{"formula": "NbRhO₄(010) surface", "sg": "No. 13", "case": "17.1 Å film", "xc": "r2SCAN+D3(BJ)", "IP [eV]": 6.75}
{"formula": "gamma-manganese(IV) oxide(001) surface", "sg": "No. 12", "case": "19.6 Å film", "xc": "DFT (LDA)", "remark": "not the ground state", "IP [eV]": 6.98}
{"formula": "MgCu2SiSe4", "sg": "I-42m", "case": "(100) surface, 5.7 Å film", "xc": "DFT (PBEsol)", "remark": "doubtful: the cells may differ in a second way, such as a distortion that only some of them made, so their differences needn't come from the stated change", "IP [eV]": 5.35}
{"formula": "PtSnS₃Se", "sg": "No. 8", "case": "two-dimensional crystal, 2 layers", "xc": "DFT (LDA)", "remark": "doubtful", "IP [eV]": 6.39}
{"formula": "ordered Cd₀.₅Zn₀.₅GeO₃(001) surface", "sg": "No. 15", "case": "10.6 Å film", "xc": "hybrid DFT (HSE06)", "IP [eV]": 7.87}
{"formula": "KO₃I(010) surface", "sg": "No. 11", "case": "6.4 Å film", "xc": "vdW-DF2", "IP [eV]": 6.66}
{"formula": "ordered W₀.₅Mo₀.₅STe", "sg": "No. 10", "case": "two-dimensional crystal, 2 layers", "xc": "optB88-vdW", "IP [eV]": 5.98}
{"formula": "AcSCl", "sg": "F-43m", "case": "(110) surface, 17.2 Å film", "xc": "DFT (r2SCAN)", "IP [eV]": 5.17}